Compound	Space group	Case	Method	Result
Hg4TeSeS2	I-42m, #121	Se 3d5/2 core level	HSE06	Fermi-referenced EB 52.57 eV
Ti5Rh3	P4/mmm, #123	-	r2SCAN	electron count per formula unit in the interstitial region 0.41